Sc₂PCl₂I, bromine-for-iodine substitution in a sheet, 1 in every 4 substituted; HSE06; VBM depth below vacuum: 4.9 eV